clean (100) surface of silicon with p(2×2) ordering of buckled dimers, surface Si atom (bonded to 3 Si, and to Cl and Mo of the adsorbate; 0.4 Å below the adsorbate-free surface's top heavy atom) beside reacted MoCl5 (split into Cl3Mo (on Si) and 2 × Cl (on Si)), coverage 0.85 per nm²
functional: HSE06 ΔSCF on r2SCAN+rVV10 geometries
remark: its lab check passed, but had no case like this; other products may be lower
Si 2p3/2 binding energy (referenced to the vacuum level of the adsorbate-free surface, calibrated to one measured line): 105.00 eV
XPS chemical shift of Si 2p3/2 from the substrate component: 0.70 eV

fluorinated (001) surface of monoclinic HfO2 with a bridging F coverage of 7.6 nm⁻², Si atom (bonded to N and 3 C; one of 2 alike) of intact adsorbed SiMe3(NHSiMe3), coverage 0.95 per nm²
functional: r2SCAN ΔSCF on r2SCAN+rVV10 geometries
remark: its lab check passed, but had no case like this; one of several forms of this termination; the surface is metastable, as it has a lower form
Si 2p3/2 binding energy (referenced to the vacuum level of the adsorbate-free surface, calibrated to one measured line): 105.99 eV

pristine hexagonal La2O3(0001), Si atom (in SiH3; bonded to 3 H, and to 2 La of the surface) of reacted Si2H6 (split into SiH3 (on O) and SiH3 (on La)), coverage 0.83 per nm²
functional: PBEsol ΔSCF on r2SCAN+rVV10 geometries
remark: its lab check passed, but had no case like this; other products may be lower; a little less sure, as it converged slowly
Si 2p3/2 binding energy (referenced to the vacuum level of the adsorbate-free surface, calibrated to one measured line): 103.83 eV

clean Rh(111), Si atom (in Cl2Si; bonded to 2 Cl, and to 3 Rh of the surface) of reacted SiHCl3 (split into Cl2Si (on Rh), H (on Rh) and Cl (on Rh)), coverage 1.01 per nm²
functional: r2SCAN ΔSCF on r2SCAN+rVV10 geometries
remark: its lab check passed, but had no case like this; other products may be lower
Si 2p3/2 BE (vs. E_F, one-point calibration to experiment): 100.35 eV